Simulation summary

compound & space group & case & method & result & lab value \\
\hline
Ti6Cs2O6N3 & P-3 & - & r2SCAN & crystal density 3.34 g/cc; decomposition energy (negative if stable) 29 meV per atom; cohesive energy 6.10 eV atom⁻¹; DOS at EF 0.40 per eV per atom & - \\
BiGaHf2Ti4O16 & P2 & - & r2SCAN+rVV10 & crystal density 6.89 g/cc; decomposition energy (negative if stable) 33 meV per atom; cohesive energy 6.51 eV atom⁻¹ & - \\
Hf4AsN4Te & P63/mmc & - & r2SCAN & crystal density 10.26 g/cc; cohesive energy 6.58 eV atom⁻¹; DOS at EF 0.139 per eV per atom & - \\
Nb4Zr5In5N6 & P3m1 & - & r2SCAN & crystal density 7.85 g/cc; cohesive energy 5.86 eV atom⁻¹; DOS at EF 0.204 per eV per atom & - \\
Nb3Sc2Ac5Te5 & I4/mmm & - & r2SCAN+rVV10 & crystal density 7.59 g/cc; decomposition energy (negative if stable) 63 meV per atom; cohesive energy 5.12 eV atom⁻¹; DOS at EF 0.76 per eV per atom & - \\
iron monoaluminide (FeAl) & P2_1/m & no spin & r2SCAN & crystal density 5.90 g/cc; cohesive energy 4.11 eV atom⁻¹; DOS at EF 1.073 per eV per atom & FeAl (Pm-3m): density = 5.6 g/cm³ \\
CoGeTe & Pbca & - & r2SCAN & crystal density 8.09 g/cc; decomposition energy (negative if stable) 19 meV per atom; cohesive energy 3.74 eV atom⁻¹ & - \\
In4AgCs & P4/nmm & - & r2SCAN+rVV10 & crystal density 6.36 g/cc; decomposition energy (negative if stable) 68 meV per atom; cohesive energy 2.56 eV atom⁻¹; DOS at EF 0.35 per eV per atom & - \\